Calculated properties

Within DFT-PBEsol, VNbAs$_{2}$Cl$_{2}$ [P2/m, #10] is found to have a net magnetic moment of 0.0 μB/atom.
Within DFT-PBE, Co$_{2}$CuAl [P$\bar{6}$m2, #187] is found to have a net magnetic moment of 0.6 μB/atom.
ZrMn$_{2}$ [Fd$\bar{3}$m, #227] was studied in DFT-PBEsol, where its net magnetic moment equals 0.5 μB/atom.
Within PBEsol+U, LiCoF$_{4}$ [P2$_{1}$/c, #14] (-3% uniaxial strain along [100]) (remark: not the ground state) is found to have a net magnetic moment of 0.7 μB/atom.
Within DFT-PBEsol, rock-salt CrN [Fm$\bar{3}$m, #225] (on the lattice of VN) is found to have a net magnetic moment of 1.1 μB/atom.
Co$_{5}$PdNi$_{4}$ [P3m1, #156] (-2.25% biaxial strain in the (0001) plane) was studied in DFT-PBEsol, where its net magnetic moment equals 1.1 μB/atom.
Within DFT-r2SCAN, Fe$_{3}$Pb [Fm$\bar{3}$m, #225] is found to have a net magnetic moment of 1.9 μB/atom.
Li$_{2}$Cr$_{3}$O$_{7}$ [P2$_{1}$/m, #11] was studied in PBE+U, where its net magnetic moment equals 0.5 μB/atom.
FeCo$_{3}$ [Pmm2, #25] was studied in DFT-PBE, where its net magnetic moment equals 1.8 μB/atom.
Fe$_{4}$O$_{5}$ [Cmcm, #63] was studied in DFT-PBE, where its net magnetic moment equals 1.6 μB/atom.
corundum V2O3 [R-3c] was studied in DFT (LDA), where its net magnetic moment equals 0.4 μB/atom.
RbMn$_{3}$F$_{10}$ [Pmma, #51] was studied in DFT-r2SCAN, where its net magnetic moment equals 0.9 μB/atom.
L10-ordered MnGa (at 6 GPa) was studied in DFT (LDA), where its net magnetic moment equals 1.2 μB/atom.
Within B3LYP, Co$_{2}$SiWO$_{7}$ [Cm, #8] is found to have a net magnetic moment of 0.5 μB/atom.
NiPt$_{6}$Ga [P4/mmm, #123] was studied in DFT-PBEsol, where its net magnetic moment equals 0.0 μB/atom.
Nb$_{2}$VCN$_{2}$ [P$\bar{3}$m1, #164] was studied in DFT-PBE, where its net magnetic moment equals 0.1 μB/atom.
Within DFT-PBE, BaMnSb2 [I4/mmm] (+1.5% uniaxial strain along [110]) is found to have a net magnetic moment of 0.0 μB/atom.
CrCdTe$_{2}$ [R3m, #160] was studied in SCAN, where its net magnetic moment equals 1.0 μB/atom.
VTiO$_{3}$ [Pm$\bar{3}$m, #221] (at 4 GPa) was studied in DFT-PBEsol, where its net magnetic moment equals 0.6 μB/atom.
Within DFT-PBE, NbFeAl [Cm, #8] is found to have a net magnetic moment of 0.0 μB/atom.
ZnMnAs [P4/nmm, #129] was studied in DFT-PBEsol, where its net magnetic moment equals 0.0 μB/atom.
In the lab, Mn2CrO4 (spinel) shows a saturation moment per atom of 0.154 μB. Mn$_{2}$CrO$_{4}$ [C2/c, #15] was studied in vdW-DF-cx, where its net magnetic moment equals 0.3 μB/atom.
ZnNi2O4 [Imma] (on the lattice of ZnV2O4) was studied in DFT-PBEsol, where its net magnetic moment equals 0.0 μB/atom.
Within DFT-PBEsol, MnFe2PdNi2 [Cm] (+1.2% biaxial strain in the (001) plane) is found to have a net magnetic moment of 1.7 μB/atom.
NiAl [R$\bar{3}$m, #166] (on the lattice of NiPt) was studied in DFT-PBE, where its net magnetic moment equals 0.0 μB/atom.
Within DFT-PBE, Cd$_{2}$MnO$_{4}$ [Fmmm, #69] is found to have a net magnetic moment of 0.0 μB/atom.
BiFeTa$_{2}$O$_{8}$ [Cm, #8] (+1% uniaxial strain along [010]) was studied in PBE+U, where its net magnetic moment equals 0.4 μB/atom.
Within PW91, VCo$_{2}$Ge [Fm$\bar{3}$m, #225] is found to have a net magnetic moment of 0.7 μB/atom.
Within DFT-PBE, LiMg$_{14}$MnO$_{16}$ [P4/mmm, #123] is found to have a net magnetic moment of 0.1 μB/atom.
CrFeCuGa [P4mm, #99] (at 16 GPa) was studied in LAK, where its net magnetic moment equals 0.0 μB/atom.
Within DFT (LDA), VSnAs2Cl2 [P2/m] is found to have a net magnetic moment of 0.1 μB/atom.
Within DFT (LDA), CoCu3 [Fm-3m] is found to have a net magnetic moment of 0.2 μB/atom.